Simulation summary

crystal & functional & remark & log10 of the forward rate constant in s⁻¹ (200 °C, per site at unit coverages) & log10 of the forward rate constant in s⁻¹ (300 °C, per site at unit coverages) & log10 of the forward rate constant in s⁻¹ (400 °C, per site at unit coverages) & log10 of the backward rate constant in s⁻¹ (300 °C, per site at unit coverages) \\
\hline
Al(C$_{2}$H$_{5}$)$_{2}$ + NiCl$_{2}$ → Al(C$_{2}$H$_{5}$)$_{2}$Cl + NiCl reaction with all species adsorbed on Al-terminated NiAl(100) & harmonic transition-state theory on optB88-vdW//rev-vdW-DF2 & the same calculation in rev-vdW-DF2 missed its lab check on barriers & 6.6 & 7.6 & 8.3 & 8.1 \\